Simulation summary

Sr2RuIrSi2 (P-4m2) was studied in r2SCAN, where its closest Ir–Si contact distance equals 2.38 Å, its closest Ru–Si contact distance equals 2.38 Å and its closest Sr–Si contact distance equals 3.28 Å. monoclinic TlY(SO4)2 (C2/m) was studied in r2SCAN, where its closest S–O contact distance equals 1.45 Å, its closest Y–O contact distance equals 2.21 Å and its closest Tl–O contact distance equals 3.03 Å. Within r2SCAN+rVV10, monoclinic Na2CePaTe4 (P2/m) is found to have a closest Pa–Te contact distance of 3.14 Å, a closest Ce–Te contact distance of 3.19 Å and a closest Na–Te contact distance of 3.20 Å. Within r2SCAN, Yb2Os2O7 (Imma) is found to have a closest Os–O contact distance of 1.95 Å and a closest Yb–O contact distance of 2.16 Å. triclinic RaOs2F12 (P-1) was studied in r2SCAN+rVV10, where its closest Os–F contact distance equals 1.84 Å and its closest Ra–F contact distance equals 2.82 Å. Within r2SCAN, tetragonal TiRhPtZn (I-4m2) is found to have a closest Rh–Zn contact distance of 2.67 Å, a closest Ti–Pt contact distance of 2.67 Å and a closest Ti–Rh contact distance of 2.67 Å. monoclinic TaMnP (P21/m) was studied in r2SCAN, where its closest Mn–P contact distance equals 2.31 Å and its closest Ta–P contact distance equals 2.56 Å. tetragonal MgPtAu6 (I4/mmm) was studied in r2SCAN, where its first-neighbor distance r(Au–Au) equals 2.85 Å and its closest Mg–Pt contact distance equals 2.85 Å. Within r2SCAN, orthorhombic Zr3Ag (Imm2) is found to have a closest Zr–Ag contact distance of 2.91 Å. Within r2SCAN, NaLi2LaCl6 (R3) is found to have a closest Li–Cl contact distance of 2.50 Å, a closest Na–Cl contact distance of 2.77 Å and a closest La–Cl contact distance of 2.79 Å. Within r2SCAN, orthorhombic Ti3Si4 (Cmcm) is found to have a first-neighbor distance r(Si–Si) of 2.35 Å and a closest Ti–Si contact distance of 2.54 Å. cubic Na6CdBr6Cl2 (Fm-3m) was studied in r2SCAN+rVV10, where its closest Cd–Br contact distance equals 2.79 Å and its closest Na–Cl contact distance equals 2.89 Å.